{"formula": "second transition state in the aqueous cleavage of the Si-H bond of Si(SiH3)3-H (a cluster model of silicon) by water (helped by NH3)", "case": "3 further explicit waters, etchant at 1 mol/L, associative path; at this point: Si-H breaks and 2 H transfers", "xc": "B3LYP-D4/C-PCM", "Si-H distance (bond to the leaving group) [Å]": 2.106, "magnitude of the imaginary frequency [cm-1]": 663}
{"formula": "oxidative addition reaction Pt(CH3)2 + CH3CH2I → Pt(C2H5)(CH3)2I in the gas phase", "xc": "r2SCAN-D4//ωB97X-D3(BJ)", "remark": "the same calculation in ωB97M-V missed its lab check on activation energies; backside and radical paths weren't searched", "activation enthalpy at 298 K (from separated reactants, singlet path) [kJ/mol]": -39.7}
{"formula": "4H-SiC (P63mc) with Ga on 2.78% of the Si sites (1.3×10²¹ cm⁻³)", "case": "periodic array of neutral dopants, site beside 4 C (hexagonal), at the undoped r2SCAN lattice, site symmetry 3m, no spin-orbit coupling", "xc": "r²SCAN", "remark": "not checked against measurements; another form is close in energy, and other methods may prefer it", "shift on doping of the lowest level into which the conduction band edge splits [eV]": 0.065, "spectral weight of the lowest level into which the conduction band edge splits [%]": 84, "shift on doping of the second-lowest level into which the conduction band edge splits [eV]": 0.274, "spectral weight of the second-lowest level into which the conduction band edge splits [%]": 15}
{"formula": "MoSSe/WSe2 bilayer (AbA CaC stacking, top layer ordered Se-Mo-S from the interface outward)", "case": "sites labeled bottom to top, uppercase for anions and lowercase for cations, strained to the same lattice parameter", "xc": "optB86b-vdW", "remark": "not checked against measurements; sensitive to the choice of valence shells", "energy relative to AbA BcB stacking [meV per unit cell]": 0.38, "interlayer spacing between the facing atomic planes [Å]": 3.210}
{"formula": "one Ti atom on free-standing pristine monolayer 1H-MoS2, at 4% biaxial tension", "case": "at its adsorption site", "xc": "r2SCAN+rVV10", "Bader charge of Ti [e]": 1.32, "shortest Ti-S distance [Å]": 2.42, "shortest Ti-Mo distance [Å]": 2.92}
{"formula": "elementary step N(CH3)2* + N2H4* → HN(CH3)2* + NH2NH* on N/Ti-terminated TiN(100)", "xc": "rev-vdW-DF2", "N-H distance in the transition state (breaking bond) [Å]": 1.24, "N-H distance in the transition state (forming bond) [Å]": 1.39, "magnitude of the transition state's imaginary frequency (rigid slab) [cm-1]": 829, "net Bader charge on the adsorbate in the transition state [e]": -0.62}
{"formula": "HfSiO4", "sg": "I41/amd", "case": "interstitial W, in the lowest form on its migration path", "xc": "PBEsol", "remark": "not checked against measurements", "relaxation volume (charge +2, Fermi level at the valence band top) [Å³]": 12.5, "relaxation volume (charge +2, Fermi level at the conduction band bottom) [Å³]": 19.8}
{"formula": "Si–N scission reaction between F⁻ and a water-solvated silicon nitride cluster (Si(NHSiH3)3-NH2)", "case": "extra explicit waters: 3, etchant: 1 M, mechanism: associative", "xc": "DLPNO-CCSD(T)/CBS//B3LYP-D4 plus ωB97M-V/SMD solvation", "remark": "this method missed its lab check; ωB97M-V's Si-N barriers are far below those from measured etch rates", "Gibbs energy barrier at 25 °C (largest rise from the reactants or any minimum reached first) [kJ/mol]": 64.8, "log10 of the Eyring rate per bond in s⁻¹ (25 °C, 1 mol/L of etchant)": 1.4}
{"formula": "MgO", "sg": "Fm-3m", "case": "N on O's site, in its lowest form at each charge", "xc": "HSE06", "remark": "the supercell may bias an open shell's anisotropy; not checked against measurements", "change in formation energy at a hydrostatic volume change of -1.5% (charge 0) [meV]": 49, "change in formation energy at a hydrostatic volume change of +1.5% (charge 0) [meV]": -48, "change in formation energy at -2% biaxial strain in the (001) plane in the most favourable orientation (charge 0) [meV]": 96, "change in formation energy at +2% biaxial strain in the (001) plane in the most favourable orientation (charge 0) [meV]": -82, "change in formation energy at -1% strain under uniaxial stress along [110] in the most favourable orientation (charge 0) [meV]": -5, "change in formation energy at +1% strain under uniaxial stress along [110] in the most favourable orientation (charge 0) [meV]": -47}
{"formula": "pair of neutral Ge and Cd atoms in vacuum", "case": "putative electronic ground state", "xc": "scalar-relativistic r2SCAN", "highest occupied orbital energy (1.4 Å apart) [eV]": -5.74, "highest occupied orbital energy (1.5 Å apart) [eV]": -5.60, "highest occupied orbital energy (1.6 Å apart) [eV]": -5.46, "highest occupied orbital energy (1.8 Å apart) [eV]": -5.20, "highest occupied orbital energy (2 Å apart) [eV]": -4.98, "highest occupied orbital energy (2.2 Å apart) [eV]": -4.78}
{"formula": "ZnEt2 adsorbed on fluorinated bixbyite Y2O3(111), with 3.1 bridging F per nm²", "case": "coverage 0.52 per nm², intact", "xc": "r2SCAN+rVV10", "shortest bond from adsorbate C to surface Y [Å]": 2.86, "shortest bond from adsorbate Zn to surface O [Å]": 2.08, "largest change in Zn-C bond length on adsorption [Å]": 0.073}
{"formula": "the intermediate in the aqueous oxidation of the Ge-H bond of Ge(SiH3)2(OH)-H (a cluster model of SiGe) by HO2⁻", "case": "3 further explicit waters, etchant at 1 mol/L, multistep oxidation; at this point: adduct", "xc": "B3LYP-D4/C-PCM", "Ge-H distance (bond to the leaving group) [Å]": 1.549}
{"formula": "amorphous InGaZnO4", "case": "O atom (bonded to 1 Ga and 2 Zn; 2.77 Å from the defect) at an O vacancy (charge 0; the missing O was bonded to 1 In and 3 Zn; nearest metals Zn at 1.7 Å, Zn at 1.9 Å, In at 2.0 Å, Zn at 2.5 Å and Ga at 3.5 Å)", "xc": "LAK on r2SCAN geometries", "remark": "such values missed their lab check; a learned potential made the glass; it may ionize in a larger cell", "quadrupole coupling C_Q of ¹⁷O [MHz]": 4.47}
{"formula": "Ta5/Ti(0001)", "case": "adsorbed without reacting with the surface", "xc": "r2SCAN+rVV10", "remark": "this method missed its lab check; the slab's magnetism may be an artefact", "energy of the heaped or upright form less the flat-lying form [eV]": 1.29}
{"formula": "half-monolayer (2×1) phase of O in triply coordinated sites on Mo(110)", "case": "O atom (bonded to H and C; donating an H bond to O) of intact adsorbed tBuCOOH, adsorbed at an areal density of 0.89/nm²", "xc": "r2SCAN ΔSCF on r2SCAN+rVV10 geometries", "remark": "not checked against measurements", "core-level O 1s binding-energy shift (relative to O bonded to H and C in gaseous tBuCOOH, after adding the adsorbate-free surface's work function) [eV]": -1.49, "initial-state part of the O 1s shift (relative to O bonded to H and C in gaseous tBuCOOH, after adding the adsorbate-free surface's work function) [eV]": 1.24, "final-state (screening) part of the O 1s shift (relative to O bonded to H and C in gaseous tBuCOOH, after adding the adsorbate-free surface's work function) [eV]": -2.73}
{"formula": "theta-aluminium oxide", "case": "F_O–H_i pair, most favourable atomic arrangement for each defect charge", "xc": "r²SCAN", "remark": "the pair may not be bound; not checked against measurements", "lowest principal value of the elastic dipole (positive if it expands the crystal) (charge +2, Fermi level at the valence band top) [eV]": 0.2, "middle principal value of the elastic dipole (positive if it expands the crystal) (charge +2, Fermi level at the valence band top) [eV]": 8.2, "highest principal value of the elastic dipole (positive if it expands the crystal) (charge +2, Fermi level at the valence band top) [eV]": 8.6}
{"formula": "unsupported 6-cation-layer Hf0.5Zr0.5O2 (100) slab cleaved from the centrosymmetric orthorhombic Pbcn phase", "case": "bare slab biaxially strained by +1.5%, Hf and Zr on alternating cation planes, indices based on a 4.9 × 5.7 × 5.2 Å unit cell", "xc": "r2SCAN+rVV10", "remark": "not checked against measurements; the k-mesh can miss a band edge", "electron affinity (from the bulk band edge, mean of both faces) [eV]": 3.03}
{"formula": "a regular C-C bond near the interface of SiO2 on the polar faces of 4H-SiC (model 4)", "case": "1.1 Å into the 4H-SiC from interface 1, the Si face, (0001), of 4H-SiC against SiO2, total charge 0, reaction: C-C + H2O → C-OH + H-C", "xc": "RPBE + transition-state theory with a kT/h prefactor", "remark": "one path at one site in one model; not checked against measurements", "log10 of the zero-point-corrected forward rate per second (at 125 °C)": -30.4, "log10 of the zero-point-corrected forward rate per second (at 400 °C)": -12.5, "log10 of the zero-point-corrected reverse rate per second (at 125 °C)": -7.5, "log10 of the zero-point-corrected reverse rate per second (at 400 °C)": 1.1}
{"formula": "a-Ga2O3", "case": "O atom (neighbours Ga at 1.88 Å (which has 5 O), Ga at 1.91 Å (6 O), Ga at 1.94 Å (4 O); 2.69 Å from the defect) at an O vacancy (charge +1; the missing O was bonded to 3 Ga; nearest metals Ga at 1.7 Å, Ga at 1.7 Å, Ga at 2.5 Å, Ga at 3.1 Å and Ga at 3.1 Å)", "xc": "LAK on r2SCAN geometries", "remark": "a learned potential made the glass; this form is never the stable one in HSE06", "net s spin on the atom (in its PAW sphere) [electrons]": 0.012, "net p spin on the atom (in its PAW sphere) [electrons]": 0.093}
{"formula": "amorphous InGaZnO_x (In/Ga/Zn molar ratio 1/3/6)", "case": "In atom (neighbours O at 2.11, 2.11, 2.12, 2.20 and 2.24 Å; nearest metal Zn at 3.10 Å; 8.13 Å from the defect) at an O vacancy (charge +1; the missing O was bonded to 1 In and 2 Zn; nearest metals In at 2.0 Å, Zn at 2.5 Å, Zn at 2.9 Å, Zn at 2.9 Å and Zn at 3.0 Å)", "xc": "r²SCAN", "remark": "a learned potential made the glass; it may ionize in a larger cell; this form is never the stable one in HSE06", "net s spin on the atom (in its PAW sphere) [electrons]": 0.001, "net p spin on the atom (in its PAW sphere) [electrons]": 0.000, "net d spin on the atom (in its PAW sphere) [electrons]": 0.000}
{"formula": "amorphous SiO2 with one OH group to six Si (modelled as Si36O75H6)", "case": "one Xe atom, at one cell's bottleneck, in a ring of 10 Si and 10 O atoms, centred 1.85 Å from the nearest atom of the undisturbed glass, closest contact Xe to H 2.86 Å, at the transition state", "xc": "r2SCAN+rVV10", "remark": "the glass is a bond-switching model", "Bader charge of Xe [e]": 0.06, "largest displacement of an atom of the glass [Å]": 1.70, "strain energy of the glass [eV]": 1.85}
{"formula": "sublimation Al2(C6H12NO)2(Me)4(s) → Al2(C6H12NO)2(Me)4(g) (C6H12NO has SMILES CC([O-])=NC(C)(C)C)", "case": "molecular crystal, space group C2", "xc": "r2SCAN-D4//rev-vdW-DF2", "remark": "the same calculation in rev-vdW-DF2 missed its lab check on differences between like compounds", "static sublimation energy (no vibrations) [kJ/mol]": 122.4, "sublimation enthalpy at 298 K [kJ/mol]": 116.7, "D4 dispersion part of the static sublimation energy [kJ/mol]": 78.1}
{"formula": "polar orthorhombic (Pca21) ZrO2 with La on 6.25% of the cation sites, Ga on 6.25% of the cation sites and compensating vacancies on 3.12% of the O sites", "case": "stress-free, one quasi-random Zr28La2Ga2O62 cell, single domain, axis 1 the long one and 3 along the polarization as counted from fluorite", "xc": "PBEsol", "remark": "not checked against measurements; the polar phase is strongly distorted", "elastic constant C11 [GPa]": 268, "elastic constant C22 [GPa]": 338, "elastic constant C33 [GPa]": 349, "elastic constant C23 [GPa]": 125, "elastic constant C13 [GPa]": 96, "elastic constant C12 [GPa]": 127}
{"formula": "reaction Co(tmeda)Cl2* + Si* → Co(tmeda)Cl* + SiCl* on Co/Si-terminated CoSi(100)", "case": "tmeda: tetramethylethylenediamine", "xc": "harmonic transition-state theory on r2SCAN+rVV10//rev-vdW-DF2", "remark": "the same calculation in rev-vdW-DF2 missed its lab check on barriers; the energy of spin polarization is rev-vdW-DF2's; the slab's lower magnetic state isn't used", "log10 of the forward rate constant in s⁻¹ (200 °C, per site at unit coverages)": 8.2, "log10 of the forward rate constant in s⁻¹ (300 °C, per site at unit coverages)": 9.0, "log10 of the forward rate constant in s⁻¹ (400 °C, per site at unit coverages)": 9.6}